DFT results

adsorbed CHCO on Al/Ru-terminated RuAl(110)
functional: rev-vdW-DF2
shortest bond from adsorbate C to surface Al: 2.10 Å
shortest bond from adsorbate C to surface Ru: 2.09 Å
shortest bond from adsorbate O to surface Al: 1.96 Å
C-H bond length within the adsorbate: 1.10 Å
C-C bond length within the adsorbate: 1.39 Å
C-O bond length within the adsorbate: 1.30 Å

polar orthorhombic (Pca21) HfO2 with Sr on 6.25% of the cation sites and Mo on 6.25% of the cation sites, stress-free, one quasi-random Hf28Sr2Mo2O64 cell, single domain, axis 1 the long one and 3 along the polarization as counted from fluorite
functional: DFT (LDA)
remark: not checked against measurements
piezoelectric constant d33,f of a clamped film (along c): -4.81 pm/V

CuAl [C2/m], interstitial F, having pushed one Cu off its site, cell with β = 125°
functional: PBEsol + defect scattering theory
remark: not checked against measurements; less reliable, as a host atom has left its site
residual resistivity in the dilute limit (averaged over directions): 13.6 μΩ cm per at.%

La on Ti's site in a stack of amorphous HfO2 between TiN(001) electrodes, 0.7 Å from the electrode's outer plane at interface 1, at a site bonded to 5 N + 1 O, 8.6×10¹³ per cm²
functional: DFT (r2SCAN)
remark: one site in one model
length of the La atom's shortest bond, to O: 2.240 Å
Bader charge of the La atom: 1.90 e

NiSi₂ [Fm3̄m], Nᵢ center, P_NH₃ = P_H₂ = 1 bar, solid solution only, compounds not considered
functional: RPBE on rescaled r2SCAN geometries
remark: not checked against measurements
log10 of the solubility in N atoms per host atom (100 °C): -29.4
log10 of the solubility in N atoms per host atom (400 °C): -15.4
log10 of the solubility in N atoms per host atom (800 °C): -8.7

AlAs [F4̄3m], brittle cleavage parallel to the (111) crystallographic plane, interlayer spacing 2.46 Å at the cut, Al termination on one face and As on the other
functional: PBEsol on rescaled r2SCAN geometries
remark: not checked against measurements
peak traction (in rigid separation, estimated at r2SCAN's peak opening): 17.6 GPa

Ir interstitial in hydrogenated amorphous silicon (a-Si:H, 10 at.% H), midgap Fermi level
functional: PBEsol on r2SCAN geometries
remark: not checked against measurements; a learned potential made the glass; no lower charge was tried
most stable charge state: -1 e

clean Si(100)-p(2×2) buckled-dimer surface after addition of 6.8 Br atoms per nm², recoil ejection of SiBr from the surface, 1.18 nm² cell, 0 K, one simulation of a 16.57 eV kick along the outward normal to the whole SiBr unit, which is anchored by 3 Si-Si bonds and whose Si sits 2.10 Å below the top atom
functional: r2SCAN molecular dynamics
rise of the SiBr (at 81.56 fs): 3.58 Å
rise of the SiBr (at 95.44 fs): 4.08 Å
rise of the SiBr (at 107.73 fs): 4.50 Å
rise of the SiBr (at 122.6 fs): 5.02 Å

an extra Ni atom in amorphous Zr2Al2O7, mean over cells' lowest sites
functional: HSE06 on r2SCAN geometries
remark: not checked against measurements; a learned potential made the glass
transition level above valence band (+3/+2): 0.77 eV
transition level above valence band (+2/+1): 3.28 eV

bare In0.5Ga0.5As(110), recoil ejection of As from the surface, kick 25° from the outward normal at a random open azimuth to the As atom, which has 2 As-In and 1 As-Ga bonds to the surface and is outermost, 1.46 nm² cell at 0 K
functional: DFT (r2SCAN)
mean length of its As-In bonds to the surface (before the kick): 2.63 Å
length of its As-Ga bond to the surface (before the kick): 2.43 Å
Bader charge of the kicked As (before the kick): -0.64 e
mean Bader charge of the Ga bonded to it (before the kick): 0.64 e
mean Bader charge of the In bonded to it (before the kick): 0.74 e

4H-SiC, P_{Si}–Ti_{Si} center, 4H polytype, charge 0, spin 1/2, on the quasi-cubic site of Si and the quasi-cubic site of Si, about C1 symmetry, nucleus: Ti with 4 C at 2.02 to 2.11 Å, part of the defect and with the most spin
functional: hybrid DFT (HSE06)
remark: transition-metal guests' couplings missed their lab check; much of the isotropic part may be the PAW potential's error; the orbital term is left out, and may be large
isotropic ⁴⁷Ti hyperfine coupling a: 28.4 MHz

reaction Sc(N(CH3)2)3(g) + 1/3 Si3H8(g) → ScSi(s) + 3 CH3NCH2(g) + 17/6 H2(g)
functional: ωB97M(2) with measured sublimation enthalpies and rev-vdW-DF2's formation energy of the solid
remark: the same calculation in ωB97M-V missed its lab check
reaction enthalpy at 298 K: 1.99 eV